First-principles data

In solute at the Σ13 (431)/[-111] symmetrical tilt grain boundary of fcc Cu, one solute atom per 0.98 nm² | r2SCAN (remark: only its sign was checked against measurements) | Rice-Wang change in the work of separation per solute atom (negative if embrittling) (solute left where the cleavage finds it) -0.31 eV | change in the work of separation per area (solute left where the cleavage finds it) -0.05 J/m²